Task: estimate the DFT (LDA) result for Co8Nb2TaTi (#160).
Answer: density of states within about 0.4 eV of the Fermi level 1.451 states/eV per atom

Task: estimate the DFT (LDA) result for HfSSe (P3m1).
Answer: calculated smallest direct gap 1.487 eV

Q: What does DFT-PBEsol give for AlN4Sc2Y (#119)?
A: The volume is 11.5 Å³ per atom.

Task: estimate the PBE+D2 result for alpha-germanium monoselenide (remark: doubtful: it includes the strain energy of another functional's geometry).
Answer: energy relative to the rocksalt structure -11.29 meV/atom